We ran rev-vdW-DF2 on Ge2 S1 Se2 Sn2 Te1 (Cm, no. 8) (at a pressure of 2 GPa) and found that its theoretical band gap is 0.23 eV. We ran DFT-HSE06 on Cd1 Pd3 (Pm-3m, no. 221) and found that its theoretical band gap is 0.00 eV. When SnGeSeTe (R-3m) (R-3m order with 38% unlike pairs) is calculated with SOGGA (remark: doubtful: the cells may differ in a second way, such as a distortion that only some of them made, so their differences needn't come from the stated change), the theoretical band gap is 0.00 eV. We ran HSE06+D3 on carbon dioxide (Pbcn, no. 60) and found that its theoretical band gap is 8.35 eV. When Al3 Ni4 Pt1 (P4/mmm, no. 123) is calculated with DFT-r2SCAN, the theoretical band gap is 0.00 eV. When ordered TiS0.2Se1.8 (P3m1, no. 156) (same cell size and shape as Hf5SSe9) is calculated with HISS+SOC, the theoretical band gap is 0.87 eV. When Cr1 Mo6 Ta1 (Cm, no. 8) is calculated with r2SCAN+rVV10, the theoretical band gap is 0.00 eV. We ran MS-PBEl on Cu2 In1 Mn1 Se4 (I-42m, no. 121) and found that its theoretical band gap is 0.00 eV.